DFT results

tetragonal WMgSr₂O₆, at 10 GPa
functional: DFT (PBE)
unit-cell edge length a: 5.496 angstrom
c-axis lattice parameter: 7.902 angstrom
calculated density: 6.671 g/cm3
mean NN distance: 2.058 angstrom
minimum first-shell coordination distance d_min of W: 1.918 angstrom
longest W–X distance (X = first-shell neighbor): 1.924 angstrom
expt.: WMgSr2O6 (tetragonal perovskite, I4/m) at ambient pressure: a = 5.588 Å (298 K)